Simulation summary

When the reaction H2* → 2 H* on Si-terminated CoSi2(111) precovered with 8.1 Cl per nm² (1.12 nm² cell) is calculated with harmonic transition-state theory on optB88-vdW//rev-vdW-DF2 (remark: the same calculation in rev-vdW-DF2 missed its lab check on clean surfaces' barriers; the surface itself rearranges; DFT didn't follow the whole path), the 200 °C forward rate constant, log10(k/s⁻¹) is -0.8, the 300 °C forward rate constant, log10(k/s⁻¹) is 1.2, the 400 °C forward rate constant, log10(k/s⁻¹) is 2.5, the log10 of the reverse rate constant in s⁻¹ at 300 °C, per site at unit coverages is 2.9 and the log10 of the reactive sticking probability at 300 °C, assuming no blocking by the layer is -10.4.
We ran harmonic transition-state theory on RPBE//rev-vdW-DF2 on Al(C₂H₅)F₂(ads) → Al(C₂H₅)F(ads) + F(ads) on Al-terminated Al₃Ta(110) and found that its 200 °C forward rate constant, log10(k/s⁻¹) is 6.7, its 300 °C forward rate constant, log10(k/s⁻¹) is 7.9, its 400 °C forward rate constant, log10(k/s⁻¹) is 8.9 and its log10 of the reactive sticking coefficient at 300 °C is 0.0.
We ran harmonic transition-state theory on optB88-vdW//rev-vdW-DF2 on NH₃(ads) → NH₂(ads) + H(ads) on the Ir(111) surface (remark: the same calculation in rev-vdW-DF2 missed its lab check on barriers) and found that its 200 °C forward rate constant, log10(k/s⁻¹) is 0.5, its 300 °C forward rate constant, log10(k/s⁻¹) is 2.6, its 400 °C forward rate constant, log10(k/s⁻¹) is 4.1, its log10 of the reverse rate constant in s⁻¹ at 300 °C, per site at unit coverages is 5.4 and its log10 of the reactive sticking coefficient at 300 °C is -2.5.
When Mo(N(CH₃)₂)4* → Mo(CH₃NCH₂)(N(CH₃)₂)3* + H* on O-precovered Mo(110) (11.4 O/nm²) (1.75 nm² of surface per periodic cell) is calculated with harmonic transition-state theory on RPBE//rev-vdW-DF2 (remark: includes a transfer of charge that depends on the cell, and is probably overstated; an adsorbed state may be short-lived; it may split as it lands; the layer has a lower arrangement that the search missed; may be too fast, as any rise to the separated fragments isn't counted), the 200 °C forward rate constant, log10(k/s⁻¹) is -9.0, the 300 °C forward rate constant, log10(k/s⁻¹) is -5.4 and the 400 °C forward rate constant, log10(k/s⁻¹) is -2.9.
When the reaction Rh(EtCp)(CO)2* + O* → Rh(cyclo[C(CHCH3)CHCHCHCH])(CO)2* + OH* on Rh(111) is calculated with harmonic transition-state theory on optB88-vdW//rev-vdW-DF2 (remark: the same calculation in rev-vdW-DF2 missed its lab check on barriers; the barrier may be too low, as DFT didn't follow the whole path), the log10 of the forward rate constant in s⁻¹ at 200 °C, per site at unit coverages is 4.2, the log10 of the forward rate constant in s⁻¹ at 300 °C, per site at unit coverages is 5.8 and the log10 of the forward rate constant in s⁻¹ at 400 °C, per site at unit coverages is 6.9.
We ran harmonic transition-state theory on r2SCAN+rVV10//rev-vdW-DF2 on the surface reaction Ti(CH₃)₂Cl₂(a) → Ti(CH₃)Cl₂(a) + CH₃(a) over Al-terminated TiAl(110) (γ phase) (remark: the same calculation in rev-vdW-DF2 missed its lab check on barriers; the energy of spin polarization is rev-vdW-DF2's; the slab's lower magnetic state isn't used) and found that its 200 °C forward rate constant, log10(k/s⁻¹) is 5.7, its 300 °C forward rate constant, log10(k/s⁻¹) is 7.1, its 400 °C forward rate constant, log10(k/s⁻¹) is 8.1 and its log10 of the reverse rate constant in s⁻¹ at 300 °C, per site at unit coverages is 9.9.
When the reaction cyclo[C(CHCH2)CCHCHCH]* → cyclo[C(CHCH2)CCCHCH]* + H* on Ru(10-15) is calculated with harmonic transition-state theory on RPBE//rev-vdW-DF2, the 200 °C forward rate constant, log10(k/s⁻¹) is 8.4, the 300 °C forward rate constant, log10(k/s⁻¹) is 9.2, the 400 °C forward rate constant, log10(k/s⁻¹) is 9.9 and the log10 of the reverse rate constant in s⁻¹ at 300 °C, per site at unit coverages is 6.3.
We ran harmonic transition-state theory on r2SCAN+rVV10//rev-vdW-DF2 on the reaction Al(CH3)2I* → Al(CH3)I* + CH3* on Cu(111) (remark: the same calculation in rev-vdW-DF2 missed its lab check on barriers) and found that its 200 °C forward rate constant, log10(k/s⁻¹) is 5.8, its 300 °C forward rate constant, log10(k/s⁻¹) is 6.9, its 400 °C forward rate constant, log10(k/s⁻¹) is 7.7 and its log10 of the reactive sticking coefficient at 300 °C is 0.0.
We ran harmonic transition-state theory on optB88-vdW//rev-vdW-DF2 on the reaction Ni(Me-amd)* → Ni(CH3NC(CH3)NCH2)* + H* on Ni/Si-terminated NiSi(111) (Me-amd: N,N'-dimethylacetamidinate) (remark: the same calculation in rev-vdW-DF2 missed its lab check on barriers; the barrier may be too low, as DFT didn't follow the whole path) and found that its 200 °C forward rate constant, log10(k/s⁻¹) is -0.8, its 300 °C forward rate constant, log10(k/s⁻¹) is 1.6, its 400 °C forward rate constant, log10(k/s⁻¹) is 3.3 and its log10 of the reverse rate constant in s⁻¹ at 300 °C, per site at unit coverages is -2.4.
When SiHF* → SiH* + F* on the Si-terminated C54-TiSi₂(111) surface is calculated with harmonic transition-state theory on optB88-vdW//rev-vdW-DF2 (remark: the same calculation in rev-vdW-DF2 missed its lab check on barriers; the surface itself rearranges), the 200 °C forward rate constant, log10(k/s⁻¹) is 3.8, the 300 °C forward rate constant, log10(k/s⁻¹) is 5.3, the 400 °C forward rate constant, log10(k/s⁻¹) is 6.3 and the log10 of the reverse rate constant in s⁻¹ at 300 °C, per site at unit coverages is 8.5.
When the elementary step CH₂CC* + * → CHCC* + H* on θ-CuAl₂(001) with Al termination is calculated with harmonic transition-state theory on optB88-vdW//rev-vdW-DF2 (remark: the same calculation in rev-vdW-DF2 missed its lab check on barriers; the surface itself rearranges), the 200 °C forward rate constant, log10(k/s⁻¹) is -1.9, the 300 °C forward rate constant, log10(k/s⁻¹) is 0.8, the 400 °C forward rate constant, log10(k/s⁻¹) is 2.8 and the log10 of the reverse rate constant in s⁻¹ at 300 °C, per site at unit coverages is 4.2.
We ran harmonic transition-state theory on rev-vdW-DF2 on the reaction Ru(CO)4* → Ru(CO)3* + CO* on Al-terminated RuAl(100) (remark: this method missed its lab check on barriers; it probably has a faster way to split) and found that its 200 °C forward rate constant, log10(k/s⁻¹) is 12.2, its 300 °C forward rate constant, log10(k/s⁻¹) is 12.2, its 400 °C forward rate constant, log10(k/s⁻¹) is 12.3, its log10 of the reverse rate constant in s⁻¹ at 300 °C, per site at unit coverages is 5.9 and its log10 of the reactive sticking coefficient at 300 °C is 0.0.
We ran harmonic transition-state theory on RPBE//rev-vdW-DF2 on the bimolecular surface step on Al/Ni-terminated NiAl(110) that takes Ni(tmeda)Cl₂* + AlI₃* to Ni(tmeda)Cl* + AlClI₃* (tmeda: tetramethylethylenediamine) (remark: the saddle is mainly another motion than the bond's breaking; further bonds break past the saddle) and found that its log10 of the forward rate constant in s⁻¹ at 200 °C, per site at unit coverages is 8.3, its log10 of the forward rate constant in s⁻¹ at 300 °C, per site at unit coverages is 9.0 and its log10 of the forward rate constant in s⁻¹ at 400 °C, per site at unit coverages is 9.5.
We ran harmonic transition-state theory on rev-vdW-DF2 on the reaction cyclo[C(CH2CH3)(SiCl3)CHCHCHCH]* → (EtCp)* + SiCl3* on Ni-terminated δ-Ni2Si(100) (axes b < a < c) (remark: this method missed its lab check on barriers; only an estimate, as no saddle converged) and found that its 200 °C forward rate constant, log10(k/s⁻¹) is -3.2, its 300 °C forward rate constant, log10(k/s⁻¹) is -0.1, its 400 °C forward rate constant, log10(k/s⁻¹) is 2.1, its log10 of the reverse rate constant in s⁻¹ at 300 °C, per site at unit coverages is -12.0 and its log10 of the reactive sticking coefficient at 300 °C is -2.1.
We ran harmonic transition-state theory on RPBE//rev-vdW-DF2 on SiHOH(ads) → OH(ads) + SiH(ads) on Si-terminated t-WSi₂(112) and found that its 200 °C forward rate constant, log10(k/s⁻¹) is 8.2, its 300 °C forward rate constant, log10(k/s⁻¹) is 9.0 and its 400 °C forward rate constant, log10(k/s⁻¹) is 9.5.
When the reaction N₂* → 2 N* on Al-terminated Al₃Ti(110) is calculated with harmonic transition-state theory on rev-vdW-DF2 (remark: this method missed its lab check on barriers), the 200 °C forward rate constant, log10(k/s⁻¹) is 10.3, the 300 °C forward rate constant, log10(k/s⁻¹) is 10.8, the 400 °C forward rate constant, log10(k/s⁻¹) is 11.2, the log10 of the reverse rate constant in s⁻¹ at 300 °C, per site at unit coverages is -6.3 and the log10 of the reactive sticking coefficient at 300 °C is -0.2.